Simulation summary

TaWTiS6 (Cm) by BEEF-vdW => near-Fermi-level density of states (DOS, window half-width ≈ 0.2 eV) 0.395 states/eV per atom
Ca2PbBiO6 (R3), -1.5% biaxial strain parallel to (10-10), zero out-of-plane strain by PBEsol => near-Fermi-level density of states (DOS, window half-width ≈ 0.2 eV) 0.213 states/eV per atom, E(ε) − E(0) 5.903 meV per atom, average of the two in-plane principal stresses (tension taken as positive) -4.037 GPa
Cd2LaRh (Cmcm) by PBEsol => near-Fermi-level density of states (DOS, window half-width ≈ 0.2 eV) 0.554 states/eV per atom
RuCuAl4 (P4/mmm), +2.25% biaxial strain parallel to (001), zero out-of-plane strain by PBEsol => near-Fermi-level density of states (DOS, window half-width ≈ 0.2 eV) 0.462 states/eV per atom, E(ε) − E(0) 11.79 meV per atom, average of the two in-plane principal stresses (tension taken as positive) 5.033 GPa
HfAlGe (Cmcm), +1.5% (001) biaxial strain by HSE06 => near-Fermi-level density of states (DOS, window half-width ≈ 0.2 eV) 0.334 states/eV per atom
Mn2Fe3Pt2Ni (Pmm2) by r2SCAN+rVV10 (remark: not the ground state) => near-Fermi-level density of states (DOS, window half-width ≈ 0.2 eV) 0.569 states/eV per atom, near-EF spin polarization -47.62 %, largest atomic spin magnetic moment 3.922 μB
TiMoS4 (P-6m2), +2% biaxial strain parallel to (0001), zero out-of-plane strain by LDA => near-Fermi-level density of states (DOS, window half-width ≈ 0.2 eV) 0.351 states/eV per atom
tantalum diphosphide (P6/mmm) by MS1 => near-Fermi-level density of states (DOS, window half-width ≈ 0.2 eV) 0.614 states/eV per atom, Fermi velocity averaged over the Fermi surface 7.235 10⁵ m/s
divanadium nitride (P42/mnm) by WC => near-Fermi-level density of states (DOS, window half-width ≈ 0.2 eV) 0.887 states/eV per atom
SrMg2Hg2 (I4/mmm) by MS-PBEl => near-Fermi-level density of states (DOS, window half-width ≈ 0.2 eV) 0.538 states/eV per atom
Pt2Si3 (P63/mmc), at 8 GPa by LDA => near-Fermi-level density of states (DOS, window half-width ≈ 0.2 eV) 0.266 states/eV per atom
FeSnAl (I4mm) by PBEsol => near-Fermi-level density of states (DOS, window half-width ≈ 0.2 eV) 0.214 states/eV per atom, Fermi velocity averaged over the Fermi surface 5.428 10⁵ m/s, near-EF spin polarization 75.67 %, largest atomic spin magnetic moment 1.169 μB, spin-orbit-induced magnetic anisotropy energy (positive for an easy axis) 0.030 meV per atom, magneto-crystalline anisotropy energy (MAE) per volume (positive values favour an easy axis) 0.316 MJ/m³
MgCrF6 (R-3) by PBEsol+SOC => near-Fermi-level density of states (DOS, window half-width ≈ 0.2 eV) 0.864 states/eV per atom, largest atomic spin magnetic moment 1.905 μB, largest magnitude of the atomic orbital moment μL 0.107 μB
Fe3Pt2Pd5 (P4/mmm) by LDA => near-Fermi-level density of states (DOS, window half-width ≈ 0.2 eV) 0.892 states/eV per atom, near-EF spin polarization -32.10 %, largest atomic spin magnetic moment 2.938 μB
Au3Cu7 (C2/m), +1.2% uniaxial strain along [100] by r2SCAN+SOC => near-Fermi-level density of states (DOS, window half-width ≈ 0.2 eV) 0.278 states/eV per atom
TaMo3 (Immm) by r2SCAN => near-Fermi-level density of states (DOS, window half-width ≈ 0.2 eV) 0.438 states/eV per atom, Fermi velocity averaged over the Fermi surface 7.800 10⁵ m/s